{"compound": "AgHS", "space_group": "Aem2, no. 39", "system": "two-dimensional structure, number of layers: 2", "method": "r2SCAN+D3(BJ)", "effective mass of electrons [m₀]": 0.49}